Computed values

Calculations on Cs3AgTe (cesium silver telluride) (P6_3/m) (under uniaxial strain of -0.5% in the [0001] direction) with GGA-PBEsol (remark: without LO-TO splitting) yield a top optical phonon of 162 cm⁻¹. With LDA, we obtain for AgHg2InS4 (silver mercury indium sulfide) (I-42m) (remark: without LO-TO splitting) a top optical phonon of 315 cm⁻¹. Calculations on Sr2AlVO6 (strontium aluminum vanadium oxide) (Fm-3m) with r²SCAN (remark: without LO-TO splitting) yield a top optical phonon of 812 cm⁻¹. Calculations on CsNaCdSnS4 (I-4) with GGA-PBEsol (remark: without LO-TO splitting) yield a top optical phonon of 344 cm⁻¹. Calculations on AuNiO2 (gold nickel oxide) (P6_3/mmc) (constrained to the AuRhO2 lattice) with r²SCAN (remark: without LO-TO splitting) yield a top optical phonon of 534 cm⁻¹. Calculations on the Mg-Al-In compound MgAlIn2 (I-4m2) ((001)-plane biaxial strain: +1.5%) with GGA-PBEsol (remark: without LO-TO splitting) yield a top optical phonon of 197 cm⁻¹. Calculations on the Sr-Pd-Ag compound Sr2Pd2Ag (Immm) (+0.75% [010]/[100] shear strain) with GGA-PBEsol (remark: without LO-TO splitting) yield a top optical phonon of 170 cm⁻¹. With GGA-PBEsol, we obtain for the Mg-Pd-Ag compound MgPd3Ag2 (P-3m1) (remark: without LO-TO splitting) a top optical phonon of 254 cm⁻¹. With GGA-PBEsol, we obtain for TaCuGe (tantalum copper germanide) (P6_3/mmc) (remark: without LO-TO splitting) a top optical phonon of 251 cm⁻¹. With GGA-PBEsol, we obtain for CuBS2 (I-42d) (under uniaxial strain of +0.5% in the [110] direction) (remark: without LO-TO splitting) a top optical phonon of 660 cm⁻¹. With HSE, we obtain for LiSrZnF6 (lithium strontium zinc fluoride) (P312) (remark: without LO-TO splitting) a top optical phonon of 448 cm⁻¹. With GGA-PBEsol, we obtain for SrPtP (P-6m2) (remark: without LO-TO splitting) a top optical phonon of 318 cm⁻¹.